DFT results

Al3 Fe6 In1 Si6 (P1, triclinic) | r2SCAN (remark: doubtful) | hole mass (harmonic mean over directions) 0.566 m_e
Br2 Fe1 H4 O2 (C2/m, monoclinic) | PBEsol | largest spin moment on one atom 3.366 μB
(100)-oriented Ni5 Pd2 Pt2 surface (C2/m, monoclinic), 10.4 Å film | PBEsol | surface energy 2.3 J/m²
(110)-oriented In1 Pt1 Zr1 surface (F-43m, cubic), 9.0 Å film | SG4 | work function 3.8 eV
Au1 La2 Ni4 Sb3 (P-4m2, tetragonal), Hg_Au defect, 1 in 4 | HSE06 | density of states within about 0.4 eV of the Fermi level 0.354 states/eV per atom
(11-20)-oriented Cd1 S1 Te2 Zn2 surface (P3m1, trigonal), 8.5 Å film | r²SCAN+SOC | electron affinity 3.6 eV
CsAuClF2 (C2/m), (010) surface, 9.8 Å film | WC | ionization energy 6.2 eV
Ga4NP2Sb (P3m1) | HSE06 | density of states within about 0.2 eV of the Fermi level 0.064 states/eV per atom
(001)-oriented Au1 Ba1 Ga2 surface (Cmcm, orthorhombic), 14.4 Å film | TASK | density of states within about 0.2 eV of the Fermi level 0.440 states/eV per atom
Cd3 Mg4 Mn1 S4 Te4 (Cm, monoclinic) | PBEsol | volume 28 Å³ per atom
In1 Ru2 Zn11 (C2, monoclinic), far pair | PET-OMAD-S (machine-learned potential) | interaction energy of the pair (negative for attraction) -0.053 eV
C4 Mo1 Ti2 Zr1 (R3m, rhombohedral) | r2SCAN | lattice constant a 3.131 Å | lattice constant c 30.70 Å
Ag3 Rb1 Se2 (P-3m1, trigonal) | RS-DDH | calculated widest gap near the Fermi level 3.011 eV | calculated gap between filled and empty levels 3.011 eV
(100)-oriented Al3 Mo1 Ti2 surface (Cmmm, orthorhombic), 6.1 Å film | HSE12 (remark: doubtful: it includes the strain energy of another functional's geometry) | surface energy 1.9 J/m²
As2 Hf1 Mn1 (P-3m1, trigonal), C_i⁰ defect, 32-atom cell, from the pure elements | MACE-MPA-0 (machine-learned potential) | formation energy 1.5 eV
Al8 As3 P5 (Cm, monoclinic), Si_As defect (site 2 of 2), 16.7% Si | HSE06 | calculated widest gap near the Fermi level 1.899 eV | calculated gap between filled and empty levels 0.000 eV
(0001)-oriented Au1 Bi6 Pd3 Sb2 surface (R-3, rhombohedral), 7.9 Å film | HSE06 | calculated band gap 0.0 eV
Co1 Cu1 Pt2 (P4/mmm, tetragonal) | PET-OMat-S (machine-learned potential) | formation energy -0.1 eV per atom
InGaSe2 (Pmma), Cd substituting for In, 1 in 8 | rVV10 (remark: doubtful: the moment doesn't fit the electron count, so bands are partly filled on this k-mesh) | calculated gap between filled and empty levels 0.000 eV
Cu8 Mg3 Zr1 (P3m1, trigonal), Co_Cu defect (site 1 of 4), 1 in 24 | PBEsol+DMFT | largest lasting moment of a d shell in the paramagnet 0.746 μB | largest instantaneous moment of a d shell 1.476 μB
Ir1 Pd3 Pt4 (C2/m, monoclinic), Ag_Pd defect (next to 4 Pd and 8 Pt), 1 in 12 | HSE06 | density of states within about 0.4 eV of the Fermi level 0.988 states/eV per atom
(11-20)-oriented C1 F2 Y2 surface (P-3m1, trigonal), 5.4 Å film | HSE06 | electron affinity 2.1 eV
Co2 Si1 Zn1, (110) surface slab, about 11 Å thick (on the ordered crystal's own axes), with Ir for the outermost Co | HSE06 | work function 4.9 eV
Hf2TiSiC4 (P3m1), (11-20) surface, 5.1 Å film | r2SCAN | surface energy 1.9 J/m²
Al6 Cu2 Mo1 (P-3m1, trigonal), W_Mo defect, 1 in 4 | LDA | density of states within about 0.4 eV of the Fermi level 0.431 states/eV per atom
spinel ZnGa2O4 (Fd-3m), Ti substituting for Zn, 12.5% Ti | r2SCAN (remark: doubtful: the moment doesn't fit the electron count, so bands are partly filled on this k-mesh) | calculated widest gap near the Fermi level 3.226 eV | calculated gap between filled and empty levels 0.000 eV
Fe4 Sc1 Ta1 (F-43m, cubic), C_i⁰ defect, 24-atom cell | r²SCAN+rVV10 | density of states within about 0.4 eV of the Fermi level 0.562 states/eV per atom | spin polarisation near the Fermi level -7.01 % | net spin moment of the cell 28.47 μB | largest spin moment on one atom 2.548 μB
C2 Sc2 V1 (C2/c, monoclinic) | OFR2 | density of states within about 0.2 eV of the Fermi level 0.518 states/eV per atom
Cd4 Ga1 P7 (P1, triclinic), far pair | HISS (remark: doubtful: it includes the strain energy of another functional's geometry) | interaction energy of the pair (negative for attraction) -0.303 eV
SrSnS2 (Pmn21), (110) surface, 11.7 Å film | PBEsol | surface energy 0.7 J/m²
YIrZn (Cmcm), neutral Zn-on-Ir antisite, 36-atom cell | PBEsol | density of states within about 0.4 eV of the Fermi level 0.492 states/eV per atom
Ba2CuO4 (I4/mmm) | r²SCAN+rVV10 | density of states within about 0.4 eV of the Fermi level 0.537 states/eV per atom